First-principles data

Task: estimate the RPBE//r2SCAN+rVV10 result for the etch step (*Si)SiBr3 + HBr(g) → *SiH + SiBr4(g) (HBr breaking the last Si-Si back bond; once the site has reacted with 2 HBr) on hydrogen-terminated silicon (111) with one Si-H bond per top-layer atom (computational cell spanning 1.15 nm² in the surface plane) (remark: r2SCAN+rVV10 missed its lab check on barriers; may include the relief of strain in an etched pit).
Answer: backward barrier from the surface-bound products 2.63 eV

Task: estimate the r2SCAN+rVV10 result for the etch step (*O)2Si(OH)2 + H2O(g) + H2O(g) → (*O)Si(OH)3 + *OH + H2O(g) (H2O breaking the Si-O back bond, with a second H2O as the proton's relay) on amorphous SiO<sub>2</sub> surface bearing 4.1 OH per square nanometre (at one SiO₄ unit with initial-state Si–O distances of 1.60, 1.63, 1.64 and 1.64 Å, lateral cell area 1.45 nm²) (remark: this method missed its lab check on barriers; a higher saddle may lie on the way; one patch of a glass that a learned potential made; one site of one small amorphous model; the surface is metastable, as it has a lower form).
Answer: backward barrier from the adsorbed product state 0.73 eV

Q: What does r2SCAN+rVV10 give for the etch step (*N)2(*NH)SiCl + HF(g) + HF(g) → (*N)(*NH)SiClF + *NH + HF(g) (HF breaking the Si-N back bond (to *N), with a second HF as the proton's relay) on β-Si<sub>3</sub>N<sub>4</sub>(0001) surface with 6.0 Cl atoms and 6.0 NH groups per nm² (computational cell spanning 1.50 nm² in the surface plane) (remark: this method missed its lab check on barriers; a higher saddle may lie on the way; the saddle covers only a later part of the step; the saddle covers only part of the step)?
A: The backward barrier from the surface-bound products is 1.38 eV.